rhombohedral ordered K$_{1.5}$Li$_{1.5}$P$_{0.5}$As$_{0.5}$ (R3m), -0.8% isotropic strain within the (0001) plane by DFT (PBEsol) → unit cell dimension a 5.809 Å, c lattice constant 21.79 Å, mass density 1.908 g/cm3, nearest-neighbor distance averaged over all atoms 2.770 Å, shortest K–neighbor distance in the first coordination shell 3.233 Å, distance from potassium to the furthest atom in its first coordination sphere 4.031 Å
monoclinic ordered GaP$_{0.25}$As$_{0.25}$Sb$_{0.5}$ (Pm), under uniaxial strain of -2.4% in the [100] direction by SevenNet-l3i5 (machine-learned potential) → total energy per atom referenced to zero strain 2.352 meV per atom, axial stress under uniaxial loading (tensile positive) -1.205 GPa
orthorhombic Cd$_{3}$F$_{2}$Br$_{2}$Cl$_{2}$ (Fmmm), under uniaxial strain of -0.5% in the [001] direction by DFT-LDA → total energy per atom referenced to zero strain 0.126 meV per atom, axial stress under uniaxial loading (tensile positive) -0.316 GPa
monoclinic ordered PbSn$_{2}$Se$_{1.5}$Te$_{1.5}$ (P2/m) by DFT (PBE) → calculated band-gap energy 0.0 eV
Ga2S2Te (I41md), +0.8% biaxial strain in the (001) plane by DFT-LDA → electron band mass 0.38 m_0
rhombohedral CuAuO$_{2}$ (R-3m) by r2SCAN meta-GGA → density of states within about 0.2 eV of the Fermi energy 0.461 states/eV per atom, mean carrier speed at the Fermi energy 3.460 10⁵ m/s
perovskite-type GdRh$_{3}$B, -3.6% strain along [001], no Poisson relaxation by DFT (PBEsol) → nearest-neighbor distance averaged over all atoms 2.213 Å, shortest Rh–neighbor distance in the first coordination shell 2.007 Å, distance from rhodium to the furthest atom in its first coordination sphere 2.081 Å
trigonal PbGe$_{3}$ (P3m1) by DFT-LDA → density of states within about 0.2 eV of the Fermi energy 0.105 states/eV per atom, G$_{H}$ 34.13 GPa, polycrystalline Young's modulus (Hill) 85.38 GPa, C11 105.2 GPa, C12 35.83 GPa, C13 27.99 GPa
cerussite (lead carbonate) (Pnma), -1% isotropic strain within the (001) plane by HSE06@PBE → calculated band-gap energy 4.8 eV [experiment: unstrained PbCO3 (Pnma): band gap 4.4 eV]
CuBiBr4 (Cmmm) by DFT (PBE) (remark: doubtful) → lattice constant b 10.54 Å, c lattice constant 4.003 Å
monoclinic ordered Hf$_{0.25}$Ti$_{0.75}$O$_{2}$ (C2/m), under uniaxial strain of -1.5% in the [001] direction by DFT (PBE) → unit cell dimension a 9.460 Å, lattice constant b 6.092 Å, c lattice constant 4.637 Å, mass density 5.594 g/cm3, nearest-neighbor distance averaged over all atoms 1.974 Å, shortest Ti–neighbor distance in the first coordination shell 1.952 Å
tetragonal ordered Ta$_{0.5}$Nb$_{0.5}$VO$_{5}$ (P4), under uniaxial strain of +2.4% in the [001] direction by DFT (PBEsol) → mean atomic volume 13 Å^3/atom